According to r²SCAN on HSE06 geometries, substitutional Os on the Si site in 4H-carborundum (4H polytype, charge +2, spin 1, on the quasi-cubic site of Si, about C3v symmetry, nucleus: Os with 4 C at 1.94 Å, part of the defect and with the most spin) has an atomic spin population (Voronoi partitioning) of 1.096 electrons.
At the PBEsol on HSE06 geometries level, substitutional La on the Al site adjacent to substitutional La on the Al site in α-aluminum(III) oxide in R-3c, #167 (charge +1, spin 1/2, about C1 symmetry, nucleus: La with 10 O at 2.15 to 3.01 Å, part of the defect, 4.11 Å from the atom with the most spin) shows an atomic spin population (Voronoi partitioning) of 0.039 electrons.
According to HSE06, Mg on Ga's site next to interstitial F in wurtzite GaN in P63mc (charge -1, spin 1/2, about Cs symmetry, nucleus: F with 1 Mg at 1.85 Å, part of the defect, 2.18 Å from the atom with the most spin) has an atomic spin population (Voronoi partitioning) of 0.075 electrons, a s-projected spin magnetization within the atom's PAW sphere of 0.003 electrons and a p-projected spin magnetization within the atom's PAW sphere of 0.068 electrons.
According to r²SCAN on HSE06 geometries, Ga on As's site next to Ga on As's site in zinc-blende GaAs in F-43m (charge 0, spin 1, about Cs symmetry, nucleus: Ga with 3 As at 2.44 to 2.45 Å and 1 Ga at 2.57 Å, 2.57 Å from the atom with the most spin, mean of 2 alike) (remark: the ground state is unsure) has an atomic spin population (Voronoi partitioning) of 0.205 electrons.
According to HSE06, substitutional La on the Zr site adjacent to substitutional Si on the Hf site in hafnium zirconate in Pc, #7 (polar orthorhombic phase, Hf and Zr in alternate (001) planes, charge 0, spin 1/2, about C1 symmetry, nucleus: La with 8 O at 2.31 to 2.72 Å, part of the defect, 4.41 Å from the atom with the most spin) (remark: a lower, rearranged state exists) has an atomic spin population (Voronoi partitioning) of 0.000 electrons.
According to PBEsol on HSE06 geometries, a substitutional Au atom adjacent to a Cr interstitial in diamond cubic elemental silicon (charge -1, spin 2, about Cs symmetry, nucleus: Si with 4 Si at 2.32 to 2.44 Å and 1 Cr at 2.49 Å, 2.49 Å from the atom with the most spin, mean of 2 alike) (remark: not a gapped ground state in this method; sensitive to the k-mesh) has an atomic spin population (Voronoi partitioning) of 0.123 electrons.
According to r²SCAN on HSE06 geometries, substitutional N on the O site adjacent to substitutional Ti on the Hf site in baddeleyite-type hafnium(IV) oxide (charge +2, spin 1/2, on the O site with 3 Hf at a mean 2.08 Å, about C1 symmetry, nucleus: Hf with 6 O at 2.04 to 2.23 Å and 1 N at 2.34 Å, 2.34 Å from the atom with the most spin) has an atomic spin population (Voronoi partitioning) of -0.005 electrons.
According to DD-PBE0 on HSE06 geometries, substitutional Al on the Si site adjacent to substitutional Ti on the Hf site in zircon-type hafnium(IV) silicate (charge +1, spin 1, about C1 symmetry, nucleus: Hf with 8 O at 2.05 to 2.29 Å, 2.2 Å from the atom with the most spin) has an atomic spin population (Voronoi partitioning) of -0.009 electrons.
According to HSE06, substitutional Ge on the La site adjacent to substitutional Si on the La site in hexagonal lanthanum sesquioxide in P-3m1, #164 (charge -1, spin 1/2, about C1 symmetry, nucleus: La with 7 O at 2.36 to 2.80 Å, 3.41 Å from the atom with the most spin) (remark: this charge is never the stable one) has an atomic spin population (Voronoi partitioning) of 0.028 electrons, a p-projected spin magnetization within the atom's PAW sphere of 0.001 electrons, a d-orbital spin population in the atom's PAW sphere of 0.010 electrons and a Nf↑ − Nf↓ in the atom's PAW sphere of 0.004 electrons.
According to r²SCAN on HSE06 geometries, substitutional Ge on the Si site adjacent to substitutional Hf on the Si site in beta-trisilicon tetranitride (charge -1, spin 1/2, about C1 symmetry, nucleus: Hf with 5 N at 2.00 to 2.66 Å, part of the defect and with the most spin) (remark: this charge is never the stable one) has an atomic spin population (Voronoi partitioning) of 0.364 electrons.
At the PBEsol on HSE06 geometries level, Hg on Sn's site in rutile SnO2 in P42/mnm (charge -1, spin 1/2, about C2h symmetry, nucleus: Sn with 6 O at 1.97 to 2.08 Å, 3.22 Å from the atom with the most spin, mean of 2 alike) shows an atomic spin population (Voronoi partitioning) of 0.000 electrons.
At the HSE06 level, Cd on Si's site in zinc-blende SiGe in F-43m (an ordered alloy, charge -1, spin 1/2, about Cs symmetry, nucleus: Si with 4 Ge at 2.39 to 2.41 Å, 6.2 Å from the atom with the most spin, mean of 2 alike) (remark: sensitive to the k-mesh) shows an atomic spin population (Voronoi partitioning) of 0.027 electrons, a s-projected spin magnetization within the atom's PAW sphere of 0.001 electrons, a p-projected spin magnetization within the atom's PAW sphere of 0.011 electrons and a d-orbital spin population in the atom's PAW sphere of 0.001 electrons.
According to DD-PBE0 on HSE06 geometries, substitutional Hf on the Al site adjacent to substitutional Y on the Al site in wurtzite aluminium nitride (charge -1, spin 1, about Cs symmetry, nucleus: Y with 5 N at 2.18 to 2.97 Å, part of the defect, 2.92 Å from the atom with the most spin) has an atomic spin population (Voronoi partitioning) of 0.360 electrons.
At the PBEsol on HSE06 geometries level, substitutional F on the O site adjacent to substitutional N on the O site in cubic yttrium sesquioxide (charge -1, spin 1/2, about C1 symmetry, nucleus: Y with 5 O at 2.23 to 2.36 Å and 1 F at 2.32 Å, with the most spin) (remark: this charge is never the stable one) shows an atomic spin population (Voronoi partitioning) of 0.131 electrons.
According to DD-PBE0 on HSE06 geometries, substitutional F on the O site adjacent to substitutional F on the O site in disilicon dinitride oxide in Cmc2_1, #36 (charge -1, spin 1/2, about Cs symmetry, nucleus: Si with 3 N at 1.74 to 1.77 Å, 2.94 Å from the atom with the most spin, mean of 2 alike) (remark: this charge is never the stable one) has an atomic spin population (Voronoi partitioning) of 0.024 electrons.
According to HSE06, substitutional Si on the Ga site adjacent to a H interstitial in 3C-gallium monophosphide (charge +1, spin 1/2, about C3v symmetry, nucleus: P with 1 H at 1.62 Å and 3 Ga at 2.34 Å, with the most spin) (remark: this charge is never the stable one) has an atomic spin population (Voronoi partitioning) of 0.367 electrons, a s-projected spin magnetization within the atom's PAW sphere of 0.019 electrons, a p-projected spin magnetization within the atom's PAW sphere of 0.247 electrons and a d-orbital spin population in the atom's PAW sphere of -0.002 electrons.
According to DD-PBE0 on HSE06 geometries, Rh on Zr's site in monoclinic ZrO2 in P21/c (charge 0, spin 1/2, about C1 symmetry, nucleus: Zr with 7 O at 2.07 to 2.27 Å, 3.61 Å from the atom with the most spin) has an atomic spin population (Voronoi partitioning) of 0.002 electrons.
According to r²SCAN on HSE06 geometries, substitutional C on the N site adjacent to substitutional Si on the B site in h-boron nitride (at the measured lattice, charge +1, spin 1/2, about Cs symmetry, nucleus: C with 2 B at 1.51 Å and 1 Si at 1.74 Å, part of the defect and with the most spin) has an atomic spin population (Voronoi partitioning) of 0.641 electrons.